Computed values

Q: What does PBEsol ΔSCF on r2SCAN+rVV10 geometries give for a surface Ta atom (bonded to 3 N, and to N and F of the adsorbate; 0.3 Å above the adsorbate-free surface's top heavy atom) beside reacted NF3 (split into N (on Ta) and 3 × F (on Ta)) on bare cubic TaN(100), distorted (coverage 0.65 per nm²) (remark: its lab check passed, but had no case like this; the thin slab distorts; the surface is metastable, as it has a lower form; the slab is probably too thin, so it may be 0.4 eV off; other products may be lower)?
A: The core-level Ta 4f7/2 binding-energy shift (relative to the substrate's own line) is 0.70 eV.